TlAs, (110)-oriented film, about 9 Å thick, with P for the outermost As by r2SCAN+D3(BJ) → VBM depth below vacuum 5.09 eV
orthorhombic tantalum pentoxide (space group Pmmn, #59), (010) face, 19.5 Å film by r2SCAN+rVV10 → VBM depth below vacuum 5.87 eV
tetragonal GaIn3Te4 (space group I-42m, #121), (100) face, 12.4 Å film by DFT-r2SCAN → VBM depth below vacuum 5.18 eV
zinc diphosphide, (001)-oriented film, about 14 Å thick, with Sb for the outermost P by PBE+D3(BJ) → VBM depth below vacuum 4.36 eV